Computed values

With DFT-r2SCAN, we obtain for Gd2RbH2S2 (R-3m, #166) a shear modulus of 33 GPa and a Young's modulus of 81 GPa.
With DFT-r2SCAN, we obtain for RuNiSi2 (P21, #4) a shear modulus of 106 GPa and a Young's modulus of 277 GPa.
With r2SCAN+U+rVV10, we obtain for VF4 (Pmna, #53) a shear modulus of 22 GPa and a Young's modulus of 53 GPa.
Calculations on BiCa2SbO6 (P21/c, #14) with DFT-r2SCAN yield a shear modulus of 63 GPa and a Young's modulus of 164 GPa.
With DFT-r2SCAN, we obtain for La5NSe4 (I4/m, #87) a shear modulus of 39 GPa and a Young's modulus of 100 GPa.
Calculations on CdNd2Te4 (Fd-3m, #227) with DFT-r2SCAN yield a shear modulus of 13 GPa and a Young's modulus of 36 GPa.
With DFT-r2SCAN, we obtain for AlMgLaSiN4 (I-4, #82) a shear modulus of 76 GPa and a Young's modulus of 196 GPa.
Calculations on RbTl3Cl2F2 (R-3m) with r2SCAN+rVV10 yield a shear modulus of 9 GPa and a Young's modulus of 25 GPa.